First-principles data

TiWO5 (Pmc21) by PBEsol -> d_max from W to its first coordination shell 1.880 Å
ScAl2N3 (P63mc), applied [1-100]–[11-20] shear of +3.38% by PBEsol -> average nearest-neighbor distance ⟨d_NN⟩ 1.919 Å, smallest first-neighbour distance of scandium 1.999 Å, d_max from Sc to its first coordination shell 2.143 Å
SnBiSbTe4, sheet by HSE06 (remark: doubtful: the step to a band edge, which was taken from another method's bands, may not hold here) -> VBM depth below vacuum 4.90 eV
TaNiAl2 (I-4m2), +2% uniaxial strain along [110] by LDA -> mean density of states in a window of roughly ±0.2 eV centred on E_F 0.750 states/eV per atom, average Fermi velocity 3.145 10⁵ m/s, ΔE vs. the undeformed cell 4.118 meV/atom